{"compound": "Ba2GaTe4", "space_group": "No. 11", "system": "neutral hydrogen in an interstitial position, 28-atom cell", "method": "DFT-PBEsol", "remark": "doubtful", "density of states within about 0.4 eV of the Fermi energy [states/eV per atom]": 0.161}